First-principles data

RhNb (P4/mmm), Pd_Rh center, 12.5% Pd doping | DFT (PBEsol) | mean density of states in a window of roughly ±0.4 eV centred on E_F 0.825 states/eV per atom
FeLaSi₂ (P2₁/m) | DFT (PBEsol) | mean density of states in a window of roughly ±0.4 eV centred on E_F 0.566 states/eV per atom
MoTaN (P4/nmm) | DFT-LDA | mean density of states in a window of roughly ±0.4 eV centred on E_F 0.288 states/eV per atom
BaMo3Te3 (P63/m) | optB86b-vdW | mean density of states in a window of roughly ±0.4 eV centred on E_F 0.609 states/eV per atom
NiYGe (Pnma) | mBEEF | mean density of states in a window of roughly ±0.4 eV centred on E_F 0.533 states/eV per atom
Ni₃Mg₂B (R-3m), neutral B_Ni center, supercell size: 24 atoms | DFT (PBEsol) | mean density of states in a window of roughly ±0.4 eV centred on E_F 0.414 states/eV per atom
Ga₃InN₃As (Cm), Si_N center (next to 3 Ga and 1 In), 1/12 substitution | DFT (PBEsol) | mean density of states in a window of roughly ±0.4 eV centred on E_F 0.090 states/eV per atom
cubic perovskite NiSrO₃, Zn_Ni center, 1/8 substitution | r²SCAN+rVV10 (remark: doubtful) | mean density of states in a window of roughly ±0.4 eV centred on E_F 0.696 states/eV per atom | spin polarization ratio near the Fermi energy -50.11 % | total magnetic moment per cell 1.998 Bohr magnetons | largest local magnetic moment (spin contribution) 0.746 Bohr magnetons